Compound, Space group, Case, Functional, E_surf of the energetically preferred (100) termination in the In-rich limit [J/m^2]
In7GaP8, F-43m, "face: (1 0 0), rich: In", r²SCAN+rVV10, 0.85